First-principles data

[DFT (r2SCAN)] am-InGaZnO4, O atom (bonded to 2 In and 1 Ga; 3.80 Å from the defect) at an O vacancy (charge 0; the missing O was bonded to 2 In and 1 Zn; nearest metals In at 1.7 Å, In at 2.0 Å, Zn at 2.6 Å, Ga at 3.4 Å and Ga at 3.7 Å) (remark: such values missed their lab check; a learned potential made the glass): ¹⁷O NMR quadrupolar coupling parameter C_Q = 3.33 MHz, η (EFG) = 0.66
[optB88-vdW//r2SCAN+rVV10] methyl-functionalized amorphous SiO2 (model of SiOCH) with 2.8 Si-CH3/nm² and 1.4 OH/nm², reaction O-H* + MoO2Br2 → O-MoO2Br* + HBr, lateral cell area: 1.45 nm² (remark: r2SCAN+rVV10 missed its lab check on barriers; one patch of a glass that a learned potential made; the slab may have a lower form): reaction barrier from the adsorbed state = 0.94 eV, TS energy relative to separated reactants = 0.08 eV